Computed values

When C12H9Cl4N2O2 [P-1] is calculated with r2SCAN+rVV10, the energy above hull is 302 meV/atom, the cohesive energy is 4.81 eV/atom and the density is 1.82 g/cm³.

When RaTiGe3O9 [P-6c2] is calculated with r²SCAN, the calculated least direct gap with spin-orbit coupling is 3.72 eV.

When NbMg₁₄Sb [P-6m2] is calculated with r²SCAN, the states at the Fermi level per eV per atom of its element (Nb 4d) is 1.48, the states at the Fermi level per eV per atom of its element (Sb 5s) is 0.021 and the states at the Fermi level per eV per atom of its element (Sb 5p) is 0.38.

We ran r2SCAN+rVV10 on Cs₆H₂Br₃Cl [C2/m] and found that its nearest neighbours (Cs–H) is 3.26 Å, its nearest neighbours (Cs–Cl) is 3.42 Å and its nearest neighbours (Cs–Br) is 3.50 Å.

When Bi₂Sr₃Na₃P [P-62m] is calculated with r2SCAN+rVV10, the calculated band gap is 1.12 eV.

When GaFe₂AgTe₄ [I-42m] is calculated with r2SCAN+rVV10, the bulk modulus is 49 GPa.

When Ir-193 Mossbauer data on Ir₂NbZrSr [I-4m2] is calculated with r²SCAN, the isomer shift against Ir metal (Ir) is 2.77 mm/s.

We ran r2SCAN+U on KNiH₉C₂O₁₀ [P-1] and found that its elastic constant (C44) is 27.7 GPa, its elastic constant (C55) is 23.5 GPa, its elastic constant (C66) is 20.5 GPa, its elastic constant (C14) is 4.3 GPa, its elastic constant (C15) is 7.7 GPa and its elastic constant (C16) is 0.8 GPa.